Simulation summary

Cs5ScWO10B2 (P21, #4) by DFT-r2SCAN => density 3.78 g/cm³, energy above competing phases 36 meV/atom, cohesive energy 5.46 eV/atom
rutile IrO2 by the Boltzmann equation for a metal (r2SCAN, scaled by Ziman's formula, with PBEsol's spin-orbit correction) => phonon-limited resistivity at 77 K by Ziman's formula in r2SCAN, with any correction for spin-orbit coupling 0.74 μΩ cm